Computed values

With HSE06, we obtain for Nᵢ-S_{C} in 4H-SiC [P6₃mc] (ground-state structure at each charge state q) (remark: not checked against measurements) a thermodynamic transition level ε(+1/-1) relative to the valence band maximum at a hydrostatic volumetric strain of -1.5% of 2.895 eV, a thermodynamic transition level ε(+1/-1) relative to the valence band maximum at a hydrostatic volumetric strain of +1.5% of 2.858 eV, a thermodynamic transition level ε(+1/-1) relative to the valence band maximum under +2% biaxial strain in the (001) plane of 2.923 eV, a defect level E(+1/-1) − E_v in the most stable orientation, uniaxially stressed along [100] to -1% strain of 2.848 eV and a defect level E(+1/-1) − E_v in the most stable orientation, uniaxially stressed along [100] to +1% strain of 2.910 eV.
Calculations on Ti on Mg's site next to interstitial H in MgO [Fm-3m] (in its lowest form at each charge) with HSE06 (remark: the supercell may bias an open shell's anisotropy; not checked against measurements) yield a thermodynamic transition level ε(+1/0) relative to the valence band maximum at a hydrostatic volumetric strain of -1.5% of 4.089 eV, a thermodynamic transition level ε(+1/0) relative to the valence band maximum at a hydrostatic volumetric strain of +1.5% of 4.007 eV, a thermodynamic transition level +1/0 above the valence band edge for -2% biaxial strain on (001), in the most stable defect orientation of 4.042 eV, a thermodynamic transition level +1/0 above the valence band edge for +2% biaxial strain on (001), in the most stable defect orientation of 3.930 eV, a defect level E(+1/0) − E_v in the most stable orientation, uniaxially stressed along [110] to -1% strain of 4.039 eV and a defect level E(+1/0) − E_v in the most stable orientation, uniaxially stressed along [110] to +1% strain of 3.984 eV.